First-principles data

Compound  Method  Strain plus steric repulsion energy [eV per dimer]  IE [eV]
SH-functionalized Si surface made up of F-Si-Si-SH dimers  DFT-PBE  0.09  5.42